Simulation summary

Hf-Ta-Pt compound HfTaPt4 (No. 47) by GGA-PBEsol -> lowest optical phonon at the zone centre (negative if imaginary) 75.23 cm⁻¹